Task: estimate the DFT-r2SCAN result for AlB2-type NbB2.
Answer: density of states N(E) averaged over approximately EF ± 0.2 eV 0.329 states/eV per atom and average band velocity magnitude at EF 8.416 10⁵ m/s

Task: estimate the GFN1-xTB (tight binding) result for HfGeSi4N8 (Pm).
Answer: calculated bandgap energy 2.02 eV

Task: estimate the BLYP result for layered LiCoO2 ((11-20) plane strained biaxially by -0.5%) (remark: doubtful).
Answer: electron effective mass m* 1.53 mₑ

Task: estimate the PBE+U result for Cu2SbFe3O8 (R-3m, no. 166).
Answer: max. atomic spin moment ms 4.230 μB

Q: What does DFT-PBE give for Ag5PS4Cl2 (Amm2) (+1.6% biaxial strain in the (010) plane, other dimensions held)?
A: The average nearest-neighbor distance is 2.362 Å, the minimum first-shell coordination distance d_min of Cl is 2.632 Å and the maximum first-shell Cl–neighbour separation r_max is 2.719 Å.

Task: estimate the DFT-PBEsol result for Cd6S5Se (Cm) (+1% biaxial strain in the (001) plane).
Answer: strain energy 0.891 meV/atom and mean in-plane stress σ∥ (positive = tensile) 0.672 GPa

Task: estimate the HSE06@PBE result for Li8PbO6 (R-3, no. 148) ((11-20) plane strained biaxially by -1%).
Answer: calculated smallest direct gap 4.284 eV

Task: estimate the DFT-PBE result for GeSi2O6 (C222) (remark: doubtful).
Answer: direction-averaged hole mass mh (harmonic mean) 3.201 mₑ

Task: estimate the DFT-PBE result for 6R-CaGe2.
Answer: average volume per atom 24.0 Å^3/atom

Task: estimate the PBE+D3(BJ) result for WMoTe4 (P-6m2, no. 187).
Answer: electron effective mass m* 0.41 mₑ

Task: estimate the WC result for IrPt2NiSi2 (R-3m, no. 166).
Answer: density of states N(E) averaged over approximately EF ± 0.2 eV 0.600 states/eV per atom

Q: What does PET-OMat-S+D3(BJ) (machine-learned potential) give for ZrTe5 (Cmcm, no. 63) (+2% [100] uniaxial strain)?
A: The average volume per atom is 32.4 Å^3/atom.

Task: estimate the TPSS result for SnWO5 (Cc) (-3% uniaxial strain along [010]) (remark: doubtful).
Answer: direction-averaged hole mass mh (harmonic mean) 7.561 mₑ

Task: estimate the rVV10 result for WSeTe (P6_3mc, no. 186).
Answer: bulk modulus K 47 GPa

Q: What does DFT-PBE give for Pt2GeSi (P2_1/m, no. 11) ((010)-plane biaxial strain: +1.5%, cell clamped out of plane)?
A: The density of states N(E) averaged over approximately EF ± 0.2 eV is 0.288 states/eV per atom, the strain energy is 7.032 meV/atom and the mean in-plane stress σ∥ (positive = tensile) is 4.622 GPa.

Q: What does PET-MAD-S 1.6 (machine-learned potential) give for InAl2P3 (P3m1, no. 156)?
A: The ΔEf is -0.59 eV atom⁻¹.

Q: What does DFT-PBEsol give for CoCuGe2 (Pmn2_1, no. 31) ((100) plane strained biaxially by -0.5%)?
A: The lattice constant a is 3.500 Å, the unit cell dimension b is 5.310 Å, the cell length c is 5.779 Å, the theoretical density is 8.280 g/cc, the average nearest-neighbor distance is 2.343 Å and the minimum first-shell coordination distance d_min of Ge is 2.323 Å.

Task: estimate the DFT-PBEsol result for GeSi3C4 (Cm) (+1.5% shear strain between [001] and [010]).
Answer: average nearest-neighbor distance 1.894 Å, minimum first-shell coordination distance d_min of Si 1.873 Å and maximum first-shell Si–neighbour separation r_max 1.923 Å

Task: estimate the MACE-MPA-0 (machine-learned potential) result for PdAg5Sn2 (Pmm2, no. 25).
Answer: ΔEf -0.10 eV atom⁻¹

Task: estimate the DFT-r2SCAN result for cubic AlF3 ((001) plane strained biaxially by +1%).
Answer: electron effective mass m* 0.56 mₑ

Q: What does DFT-PBEsol give for alpha-NaVO3 (C2/c, no. 15) ((100)-plane biaxial strain: +1%, cell clamped out of plane)?
A: The average nearest-neighbor distance is 1.819 Å, the minimum first-shell coordination distance d_min of O is 1.643 Å and the maximum first-shell O–neighbour separation r_max is 1.804 Å.

Q: What does r²SCAN+D3(BJ) give for HfNbSe4 (P2/m, no. 10) (pressurized to 3 GPa)?
A: The maximum first-shell Se–neighbour separation r_max is 2.631 Å and the relative volume change is -6.417 %.

Task: estimate the GW (G0W0 from PBEsol) result for zinc blende SiGe (F-43m, no. 216).
Answer: calculated smallest direct gap 2.708 eV

Task: estimate the WC result for an atomically thin sheet of In2SeS (remark: doubtful).
Answer: conduction band minimum below the vacuum level 3.59 eV

Q: What does DFT-HSE06 give for Mg2SnSiN4 (Ama2, no. 40) (remark: doubtful: it includes the strain energy of another functional's geometry)?
A: The ΔE relative to the I-4 configuration is 67.72 meV/atom.

Task: estimate the DFT-r2SCAN result for Sr2CrHfO6 (Fm-3m, no. 225).
Answer: average volume per atom 12.4 Å^3/atom

Task: estimate the optB88-vdW result for wurtzite CdS (P63mc).
Answer: ΔEf -0.80 eV atom⁻¹
Experiment gives it a formation enthalpy of -162 kJ/mol (α (hexagonal), 298 K).

Task: estimate the DFT-PBEsol result for IrCo6 (Cmcm, no. 63).
Answer: density of states N(E) averaged over approximately EF ± 0.4 eV 1.324 states/eV per atom, spin polarisation of the electronic states near the Fermi level -40.63 % and max. atomic spin moment ms 1.735 μB

Task: estimate the DFT-PBE result for WSiC2 (P3m1, no. 156) (remark: doubtful: it includes the strain energy of another functional's geometry).
Answer: ΔEf 0.20 eV atom⁻¹

Task: estimate the DFT-PBEsol result for TiNb5CN5 (P3m1, no. 156) (pressurized to 8 GPa).
Answer: average volume per atom 10.2 Å^3/atom

Task: estimate the DFT-PBE result for Al3BN4 (Cmc2_1, no. 36).
Answer: average volume per atom 9.3 Å^3/atom

Q: What does DFT-HSE06 give for a sheet of ZnGeI4?
A: The calculated bandgap energy is 2.41 eV.